Formula & Symmetry & System & Method & Median photon energy of the optical transitions [eV] \\
\hline
YScC$_3$N$_6$ & Cm, no. 8 & (1+1) SL & r2SCAN & 6.707 \\
TlAgSe & P4/nmm, no. 129 & - & WC & 2.280 \\
CuBS$_2$ & I-42d, no. 122 & - & r2SCAN & 5.934 \\
BiSbNb$_2$O$_8$ & Cm, no. 8 & (1+1) SL & MS0 & 5.935 \\
Cs$_2$LaScCd$_2$S$_6$ & Amm2, no. 38 & (2+2) SL & HSE12s & 7.230 \\
BaHgO$_2$ & R-3m, no. 166 & - & HSE06+BSE & 7.053 \\
AlSb & P4$_2$/mnm, no. 136 & - & r2SCAN+D4 & 3.949 \\
Mg$_3$ZnSe$_2$S$_2$ & Cmm2, no. 35 & (1+1) SL & PBEsol & 6.111 \\
AlAs & P42/mnm & - & HSE06 & 5.338 \\
Al$_2$SeSBr$_2$ & Pm, no. 6 & - & GW (G₀W₀@HSE06) & 9.487 \\
ordered Sc$_{0.5}$Ga$_{0.5}$N & Pmc2$_1$, no. 26 & - & r2SCAN & 6.480 \\
CaBiSbO$_4$ & Cm, no. 8 & (1+1) SL & LDA & 6.180 \\
MgCu$_2$SnS$_4$ & P-42m, no. 111 & - & r2SCAN & 4.545 \\
ZnCdC$_2$N$_4$ & R-3m, no. 166 & (1+1) SL & r2SCAN & 7.412 \\
Cu2AlGaS4 & I-4 & 1 + 1 superlattice & r2SCAN & 6.209 \\
trigonal K6OSeS & P3m1 & superlattice with 1/1 periodicity & HSE06+BSE & 5.220 \\